Computed values

Si(100)-(2×1), with one H on each dimer atom versus methylated amorphous SiO2 (a model of SiOCH), with 2.8 Si-CH3 and 1.4 OH per nm², initial uptake of SiH2I2 with no inhibitor, precursor at 10 Pa by transition-state theory on rev-vdW-DF2//r2SCAN+rVV10 (no better than guessing on published processes) (remark: this method missed its lab check on sticking probabilities; first steps on ideal surfaces, not a film's selectivity; one patch of a glass that a learned potential made; the limits are for a further step that takes 1 s or no time; the slab may have a lower form; this approach missed its lab check on selectivity; uptake on H-terminated Si is rough) -> lower bound on log10 of the ratio of the uptake rate on H-terminated Si to that on SiOCH at 250 °C -5.4, lower bound on log10 of the ratio of the uptake rate on H-terminated Si to that on SiOCH at 400 °C -3.8, lower bound on log10 of the ratio of the uptake rate on H-terminated Si to that on SiOCH at 550 °C -2.7, upper bound on log₁₀[r_uptake(H-terminated Si)/r_uptake(SiOCH)] at T = 250 °C -3.6, upper bound on log₁₀[r_uptake(H-terminated Si)/r_uptake(SiOCH)] at T = 400 °C -2.4, upper bound on log₁₀[r_uptake(H-terminated Si)/r_uptake(SiOCH)] at T = 550 °C -1.6